{"compound": "Na/InGaAs2(001) stack", "method": "r2SCAN with HSE06 band edges", "remark": "this method failed a lab check: a barrier's change between two contacts on one III–V crystal; this method failed a lab check: a barrier's change between two nitrides or other such compounds on Si or Ge", "barrier height Φ_Bn [eV]": -0.22, "barrier height Φ_Bp [eV]": 0.73}
{"compound": "C49-TiSi2 on Si(111), with segregated S", "method": "r2SCAN with HSE06 band edges", "remark": "this method failed its lab check", "barrier height Φ_Bn [eV]": 0.45, "barrier height Φ_Bp [eV]": 0.67}
{"compound": "ZrO2(210) (polar orthorhombic hafnia type)/Ni(001) interface", "method": "r2SCAN+rVV10 with HSE06 band edges", "barrier height Φ_Bn [eV]": 1.81, "experiment": "Ni on ZrO2: Schottky barrier for electrons = 3.2 eV (ALD film on (100) Si, internal photoemission)"}
{"compound": "HfH2 on 3C-SiC(110)", "method": "r2SCAN with HSE06 band edges", "remark": "this method failed its lab check", "barrier height Φ_Bn [eV]": 0.62, "barrier height Φ_Bp [eV]": 1.60}
{"compound": "α2-Ti3Al(10-10)/orthorhombic BaGeO3(001) interface", "method": "r2SCAN+rVV10 with HSE06 band edges", "remark": "this method failed a lab check: a barrier's change between two metals on one substrate", "barrier height Φ_Bn [eV]": -0.12, "barrier height Φ_Bp [eV]": 5.63}
{"compound": "Pm-3m Sr3SnO(110) on Pm-3m LaAlO3(110)", "method": "r2SCAN+rVV10 with HSE06 band edges", "remark": "this method failed a lab check: a barrier's change between two metals on one substrate", "barrier height Φ_Bn [eV]": 0.51, "barrier height Φ_Bp [eV]": 4.36}
{"compound": "cubic Ir(100)/orthorhombic CaMnO3(010) interface", "method": "r2SCAN+rVV10 with HSE06 band edges", "remark": "this method failed a lab check: a barrier's change between two metals on one substrate", "barrier height Φ_Bn [eV]": -0.05, "barrier height Φ_Bp [eV]": 1.96}
{"compound": "cubic Fe(100)/tetragonal InGaSb2(001) [zincblende (100)] interface", "method": "r2SCAN+rVV10 with HSE06 band edges", "remark": "this method failed a lab check: a barrier's change between two metals on one substrate", "barrier height Φ_Bn [eV]": 0.18, "barrier height Φ_Bp [eV]": -0.07}
{"compound": "ZrGa/6H-SiC(0001) stack", "method": "r2SCAN with HSE06 band edges", "remark": "this method failed its lab check", "barrier height Φ_Bn [eV]": 0.72, "barrier height Φ_Bp [eV]": 2.19}
{"compound": "Pm-3m ScPd3(110) on Fd-3m Ag2MoO4(110)", "method": "r2SCAN+rVV10 with HSE06 band edges", "remark": "this method failed a lab check: a barrier's change between two metals on one substrate", "barrier height Φ_Bn [eV]": 1.44, "barrier height Φ_Bp [eV]": 2.06}
{"compound": "Ga/InAlAs2(110) stack", "method": "r2SCAN with HSE06 band edges", "remark": "this method failed a lab check: a barrier's change between two contacts on one III–V crystal; this method failed a lab check: a barrier's change between two nitrides or other such compounds on Si or Ge", "barrier height Φ_Bn [eV]": 0.70, "barrier height Φ_Bp [eV]": 0.66}
{"compound": "fluorite-type SrF2(111)/Ni(111) interface", "method": "r2SCAN+rVV10 with HSE06 band edges", "barrier height Φ_Bn [eV]": 3.45}
{"compound": "ErAs/AlGaAs2(001) stack", "method": "r2SCAN with HSE06 band edges", "remark": "this method failed a lab check: a barrier's change between two contacts on one III–V crystal; this method failed a lab check: a barrier's change between two nitrides or other such compounds on Si or Ge; 4f levels left out", "barrier height Φ_Bn [eV]": 1.34, "barrier height Φ_Bp [eV]": 0.40}
{"compound": "orthorhombic perovskite-type CaTiO3(001)/Co(0001) interface", "method": "r2SCAN+rVV10 with HSE06 band edges", "barrier height Φ_Bn [eV]": 0.14}
{"compound": "Ba/AlAs(110) stack", "method": "r2SCAN with HSE06 band edges", "remark": "this method failed a lab check: a barrier's change between two contacts on one III–V crystal; this method failed a lab check: a barrier's change between two nitrides or other such compounds on Si or Ge", "barrier height Φ_Bn [eV]": 0.64, "barrier height Φ_Bp [eV]": 1.35}
{"compound": "monolayer TiS3 on Ru(0001)", "method": "r2SCAN+rVV10 with HSE06 band edges", "remark": "the sheet didn't stay whole; this method failed a lab check: a barrier's change between two contacts, against spectra", "barrier height Φ_Bn [eV]": 0.13, "barrier height Φ_Bp [eV]": 0.985}